PBEsol gives Fe substituting for Ti in a sheet of TiSSe (8.33% Fe) a thickness excluding van der Waals radii of 3.140 Å, a mean dopant–neighbour distance over the 6 closest atoms of 2.360 Å and a ΔA_atom/A_atom of -1.767 %.
PBE predicts that the neutral Se(S) defect (6-fold site) in a sheet of Sc₄S₃Se₃ (20-atom cell) has a thickness excluding van der Waals radii of 6.362 Å, a mean outward displacement of first-shell atoms from the defect site of 0.046 Å and a greatest distance moved by any host atom of 0.067 Å.